Au₂In₂Se₃S [No. 6]
functional: HLE17
directional harmonic mean hole mass ⟨1/m_h*⟩⁻¹: 0.747 m_0

AuRhO2 [P63/mmc]
functional: HSE
remark: doubtful
directional harmonic mean hole mass ⟨1/m_h*⟩⁻¹: 1.980 m_0

CaZnAsF [P4/nmm]
functional: r²SCAN+rVV10
remark: doubtful
directional harmonic mean hole mass ⟨1/m_h*⟩⁻¹: 0.385 m_0

NaLi₂YP₂ [No. 164]
functional: mBEEF
directional harmonic mean hole mass ⟨1/m_h*⟩⁻¹: 0.345 m_0